With DD-PBE0 + transition-state theory with r²SCAN prefactors, we obtain for interstitial hydrogen in amorphous indium gallium zinc oxide (In:Ga:Zn = 1:1:4) (mean over samples) (remark: a learned potential made the glass; the activation energy is too high, to judge by measurements) an activation energy of the defect's diffusivity (charge +1, 100 to 400 °C) of 1.19 eV.
Calculations on gaseous Ti(HCOO)Br3 with ωB97X-D3(BJ) yield a dipole moment of 2.56 D.